DFT results

indium gallium zinc oxide in P2/m, monoclinic, (V_In–H_i) defect complex, cation-ordered structure, In site coordinated by 6 O, average distance 2.19 Å, total magnetic moment 2 μB for q = +2 and 1 μB for q = +1 by HSE06 hybrid DFT (remark: the same atoms are lower as another defect; one vibration describes it poorly; such barriers missed their lab check, and real ones can be far lower) → ΔE_b for electron capture, q = +2 (classical, from potential energy curves along the configuration coordinate) 0.02 eV, classical barrier to hole trapping by the defect in charge state +1, from configuration-coordinate curves 0.17 eV
elemental silicon, (S_Si–F_i) defect complex, total spin moment of 0 μB in the +1 charge state and 1 μB in the 0 charge state by DD-r2SCAN (remark: it has rearranged away from the named sites; from an extrapolated curve; such barriers missed their lab check, and real ones can be far lower) → ΔE_b for electron capture, q = +1 (classical, from potential energy curves along the configuration coordinate) 0.17 eV
A-lanthanum sesquioxide, Sb_La, spin state with total moment 1 μB for defect charge -1 and 0 μB for defect charge -2, metastable form of the defect at charge -1 by HSE06 hybrid DFT (remark: one charge is never the lowest (negative U); such barriers missed their lab check, and real ones can be far lower) → ΔE_b for electron capture, q = -1 (classical, from potential energy curves along the configuration coordinate) 0.20 eV, Marcus electron-capture barrier, q = -1 0.24 eV
gallium monoarsenide, (Te_As–V_Ga) defect complex, total spin moment of 2 μB in the 0 charge state and 1 μB in the -1 charge state by DD-r2SCAN (remark: from an extrapolated curve; such barriers missed their lab check, and real ones can be far lower) → ΔE_b for electron capture, q = 0 (classical, from potential energy curves along the configuration coordinate) 0.90 eV, Marcus electron-capture barrier, q = 0 1.36 eV, classical barrier to hole trapping by the defect in charge state -1, from configuration-coordinate curves 0.13 eV, Marcus barrier for valence-band hole capture by the -1 charge state 0.06 eV
rhombohedral lanthanum aluminium oxide in R-3c, rhombohedral, V_Al, total spin moment of 1 μB in the 0 charge state and 0 μB in the -1 charge state by HISS (remark: the same atoms are lower as another defect; one charge is never the lowest (negative U); such barriers missed their lab check, and real ones can be far lower) → ΔE_b for electron capture, q = 0 (classical, from potential energy curves along the configuration coordinate) 2.03 eV, Marcus electron-capture barrier, q = 0 1.21 eV, classical barrier to hole trapping by the defect in charge state -1, from configuration-coordinate curves 0.00 eV, Marcus barrier for valence-band hole capture by the -1 charge state 0.00 eV
anatase TiO2 in I41/amd, Zn on Ti's site, net spin 2 μB at charge +2 and 1 μB at charge +1 by DD-r2SCAN (remark: the same atoms are lower as another defect; from an extrapolated curve; such barriers missed their lab check, and real ones can be far lower) → ΔE_b for electron capture, q = +2 (classical, from potential energy curves along the configuration coordinate) 0.52 eV, Marcus electron-capture barrier, q = +2 0.61 eV
2H-tungsten(IV) selenide, V_Se, total spin moment of 0 μB in the 0 charge state and 1 μB in the -1 charge state by r2SCAN meta-GGA (remark: from an extrapolated curve; such barriers missed their lab check, and real ones can be far lower) → ΔE_b for electron capture, q = 0 (classical, from potential energy curves along the configuration coordinate) 0.00 eV
hafnium zirconate in Pc, monoclinic, (Mg_Hf–V_O) defect complex, O site, CN = 2 Hf + 1 Zr, ⟨d⟩ = 2.11 Å, M = 0 μB (q = 0) and 1 μB (q = -1) by HISS (remark: from an extrapolated curve; such barriers missed their lab check, and real ones can be far lower) → ΔE_b for electron capture, q = 0 (classical, from potential energy curves along the configuration coordinate) 0.01 eV
gallium mononitride, (Mn_Ga–H_i) defect complex, total spin moment of 4 μB in the +1 charge state and 5 μB in the 0 charge state by HISS (remark: such barriers missed their lab check, and real ones can be far lower) → ΔE_b for electron capture, q = +1 (classical, from potential energy curves along the configuration coordinate) 1.31 eV, Marcus electron-capture barrier, q = +1 1.39 eV, Marcus barrier for valence-band hole capture by the 0 charge state 0.04 eV
monoclinic ZrO2 in P21/c, N on O's site, on the O site with 3 Zr neighbours at a mean 2.09 Å, net spin 0 μB at charge +1 and 1 μB at charge 0 by HSE06 hybrid DFT (remark: one charge is never the lowest (negative U); a lower electronic state was found; one vibration describes it poorly; the host also self-traps holes; such barriers missed their lab check, and real ones can be far lower) → classical barrier to hole trapping by the defect in charge state 0, from configuration-coordinate curves 0.12 eV
monoclinic hafnium(IV) oxide, (Si_Hf–Si_Hf) defect complex, total spin moment of 1 μB in the +1 charge state and 0 μB in the 0 charge state by DD-r2SCAN (remark: the host also self-traps holes; from an extrapolated curve; such barriers missed their lab check, and real ones can be far lower) → classical barrier to hole trapping by the defect in charge state 0, from configuration-coordinate curves 0.00 eV, Marcus barrier for valence-band hole capture by the 0 charge state 0.01 eV
gallium monophosphide, Ir_Ga, total spin moment of 3 μB in the -1 charge state and 2 μB in the -2 charge state by DD-r2SCAN (remark: the spin is unsure; from an extrapolated curve; such barriers missed their lab check, and real ones can be far lower) → ΔE_b for electron capture, q = -1 (classical, from potential energy curves along the configuration coordinate) 0.11 eV